{"formula": "Mn4Rh4Co3IrSi4", "sg": "P-43m", "xc": "r²SCAN+rVV10", "remark": "doubtful: it includes the strain energy of another functional's geometry", "alloy formation enthalpy from the F-43m parent compounds MnRhCoSi and MnRhIrSi [meV/atom]": -2.978}